DFT results

With DFT-r2SCAN, we obtain for K2SrCuN6O12 [Fmmm, No. 69] a 11 component of the elastic stiffness tensor in Voigt notation of 76.7 GPa, a 12 component of the elastic stiffness tensor in Voigt notation of 22.3 GPa, a 13 component of the elastic stiffness tensor in Voigt notation of 14.5 GPa, a 22 component of the elastic stiffness tensor in Voigt notation of 74.5 GPa, a 23 component of the elastic stiffness tensor in Voigt notation of 14.1 GPa and a 33 component of the elastic stiffness tensor in Voigt notation of 62.9 GPa. With r2SCAN+rVV10, we obtain for Ag2Te2Se [C2/m, No. 12] a 46 component of the elastic stiffness tensor in Voigt notation of -1.7 GPa. Calculations on CuAu-type InCuS2 with DFT-r2SCAN yield a 11 component of the elastic stiffness tensor in Voigt notation of 124 GPa, a 12 component of the elastic stiffness tensor in Voigt notation of 38.3 GPa, a 13 component of the elastic stiffness tensor in Voigt notation of 62.4 GPa, a 33 component of the elastic stiffness tensor in Voigt notation of 94.5 GPa, a 44 component of the elastic stiffness tensor in Voigt notation of 36.7 GPa and a 66 component of the elastic stiffness tensor in Voigt notation of 15.2 GPa. Calculations on Al2InY5 [I4/mcm, No. 140] with DFT-r2SCAN yield a 11 component of the elastic stiffness tensor in Voigt notation of 111 GPa, a 12 component of the elastic stiffness tensor in Voigt notation of 28.0 GPa, a 13 component of the elastic stiffness tensor in Voigt notation of 42.5 GPa, a 33 component of the elastic stiffness tensor in Voigt notation of 68.1 GPa, a 44 component of the elastic stiffness tensor in Voigt notation of 46.9 GPa and a 66 component of the elastic stiffness tensor in Voigt notation of 41.5 GPa. With DFT-r2SCAN, we obtain for HgAg2GeS4 [Pc, No. 7] a 44 component of the elastic stiffness tensor in Voigt notation of 13.1 GPa, a 55 component of the elastic stiffness tensor in Voigt notation of 14.3 GPa, a 66 component of the elastic stiffness tensor in Voigt notation of 12.9 GPa, a 15 component of the elastic stiffness tensor in Voigt notation of 1.0 GPa, a 25 component of the elastic stiffness tensor in Voigt notation of 0.1 GPa and a 35 component of the elastic stiffness tensor in Voigt notation of 0.7 GPa. With r2SCAN+U, we obtain for WHfMn2O8 [Cmmm, No. 65] a 11 component of the elastic stiffness tensor in Voigt notation of 499 GPa, a 12 component of the elastic stiffness tensor in Voigt notation of 16.1 GPa, a 13 component of the elastic stiffness tensor in Voigt notation of 119 GPa, a 22 component of the elastic stiffness tensor in Voigt notation of 192 GPa, a 23 component of the elastic stiffness tensor in Voigt notation of 89.5 GPa and a 33 component of the elastic stiffness tensor in Voigt notation of 500 GPa. With DFT-r2SCAN, we obtain for Au4Pd2Hf [C2/m, No. 12] a 46 component of the elastic stiffness tensor in Voigt notation of -0.1 GPa. With DFT-r2SCAN, we obtain for Fe2Zr3Si4 [C2/m, No. 12] a 44 component of the elastic stiffness tensor in Voigt notation of 96.8 GPa, a 55 component of the elastic stiffness tensor in Voigt notation of 89.0 GPa, a 66 component of the elastic stiffness tensor in Voigt notation of 119 GPa, a 15 component of the elastic stiffness tensor in Voigt notation of 4.7 GPa, a 25 component of the elastic stiffness tensor in Voigt notation of 10.5 GPa and a 35 component of the elastic stiffness tensor in Voigt notation of -21.4 GPa.